At the DFT-LDA level, monoclinic ordered Si<sub>0.5</sub>Ge<sub>0.5</sub>S<sub>2</sub> (P2<sub>1</sub>) (remark: doubtful: it includes the strain energy of another functional's geometry) shows an enthalpy of mixing ΔH<sub>mix</sub> from the P21/c end members SiS<sub>2</sub> and GeS<sub>2</sub> of 0.084 meV/atom.